Compound, Space group, Case, Functional, Remark, Result, experiment
ZnTe, P6422, -1.2% biaxial strain in the (11-20) plane, DFT (PBEsol), -, electron effective mass 0.06 electron masses, unstrained ZnTe (F-43m): electron mass 0.12 m_e (average weighted mass)
ZrTi5AlP2, Amm2, -, r2SCAN+SOC, doubtful: it includes the strain energy of another functional's geometry, formation energy -0.8 eV per atom, -
In4GaAs4P, R3m, -, PET-OMAD-S (machine-learned potential), -, bulk modulus 57 GPa, -
AuSi4P2, C2/m, -, DFT (r2SCAN), -, density of states within about 0.2 eV of the Fermi level 0.261 states/eV per atom, -
PdNiIn4, P4/mmm, same cell size and shape as PdAuIn4, MS-PBEl, -, density of states within about 0.2 eV of the Fermi level 0.479 states/eV per atom, -
ThZrTiO6, Cm, -, DD-RSH-CAM+SOC, -, computed smallest direct gap 6.493 eV, -
V4AuAlSi2, P-6m2, -, OFR2, -, computed band gap 0.0 eV, -
Sr2BiTaO6, Fm-3m, -, DFT (r2SCAN), doubtful: the cell is unstable against strain in DFT, elastic constant C11 297.6 GPa; elastic constant C12 67.82 GPa; elastic constant C44 -245.9 GPa, -